DFT results

compound	symmetry	case	method	remark	result
Al₃GaBAs₅	R3m, no. 160	-2.25% biaxial strain parallel to (0001)	PBEsol	-	computed energy gap 0.30 eV
LuLiC₂O₆	R3̄, no. 148	uniaxial strain ∥ [0001]: +1.6%	r²SCAN+D4	-	ΔE vs. the undeformed cell 0.716 meV per atom; uniaxial stress (tension positive) 1.379 GPa
KAlTe2	C2/c	-	r2SCAN	-	computed energy gap 2.60 eV
SnZn₂SeS₃	Cm, no. 8	-	evGW0@PBEsol	-	computed energy gap 2.80 eV
AuK₅Sb₂	R3̄m, no. 166	-	PBEsol	-	C33 44.67 GPa; C44 2.40 GPa; polycrystalline Poisson's ratio ν (Hill average) 0.338
W₃Ta₂Ti	P4/mmm, no. 123	-	AM05	doubtful: it includes the strain energy of another functional's geometry	ΔE_f -0.03 eV per atom
Ta₂CN	P3m1, no. 156	-3% biaxial strain parallel to (0001)	r2SCAN	-	unit-cell parameter a 3.154 Å; unit cell dimension c 6.041 Å; calculated density 12.38 g cm⁻³; ⟨d_NN⟩ 2.032 Å; min. N–1NN distance 2.023 Å; longest N–X distance (X = first-shell neighbor) 2.089 Å
NiTi₂	I4/mmm, no. 139	under biaxial strain of +2.4% in the (001) plane, other dimensions fixed	HISS	-	lowest zone-centre optic mode frequency (negative when imaginary) 151.0 cm-1
Hf2N2S	P-3m1	-	PBEsol	-	computed energy gap 0.81 eV
InScTe₂	P6₃/mmc, no. 194	-	PBEsol	-	C33 75.67 GPa; C44 30.03 GPa; polycrystalline Poisson's ratio ν (Hill average) 0.234; longitudinal wave speed c_L in a polycrystal 3.417 km/s; transverse acoustic velocity v_T in polycrystalline form 2.013 km/s; θ_D from elastic constants 216.2 K
AgPtSc₂	P4/mmm, no. 123	-	HSEsol+SOC	-	computed energy gap 0.00 eV
Al₂GaInSb₂As₂	Cm, no. 8	uniaxial strain ∥ [010]: +2.4%	HSE06	-	computed lowest direct band-gap energy E_dir 0.955 eV; ΔE vs. the undeformed cell 4.220 meV per atom; uniaxial stress (tension positive) 2.046 GPa